crystal, symmetry, theory, calculated energy gap [eV]
(H3O)2SO4·6H2O, Cc, HSE06, 7.2
Sn3WP6O24, R3, r2SCAN, 3.1
GaRhSr, Pnma, r2SCAN, 0.0
Cs6NpO6, R-3, HSE06, 3.5
La4SiTeSe2, P2/m, HSE06, 0.0
Na2N8H27P3, P21/m, HSE06, 3.4
PtSrO3, Cmcm, GW (G₀W₀@r²SCAN), 2.8
HfCaSe3, P63/mmc, HSE06, 0.0
Rh2Pt6Zn, C2/m, HSE06, 0.0
Ca2SbF, Cmce, HSE06, 1.6
SrBa2SiO, P4/mmm, HSE06, 0.0
MnAg2SrS4, I-42m, HSE06, 0.0